Computed values

RbAgSiF6 (P312)
functional: r²SCAN
V/N: 17.3 Å³ per atom

Sn3Pt2S8Se2 (P3m1), -1.5% uniaxial strain along [11-20]
functional: r2SCAN+rVV10+SOC
V/N: 21.8 Å³ per atom

Ir3S8 (R-3)
functional: mBEEF
V/N: 16.5 Å³ per atom

RuAl7 (P4/mmm)
functional: PBEsol
V/N: 15.1 Å³ per atom

RbLi2Sb (R-3m)
functional: MACE-MPA-0+D3(BJ) (machine-learned potential)
V/N: 28.5 Å³ per atom

PdNi2Al (P4/mmm), -1.5% uniaxial strain along [001]
functional: r²SCAN
V/N: 12.2 Å³ per atom

TiSi4C5 (I-4)
functional: HSE06
V/N: 10.8 Å³ per atom

Cs4TlCl5 (I4)
functional: PBEsol
V/N: 39.2 Å³ per atom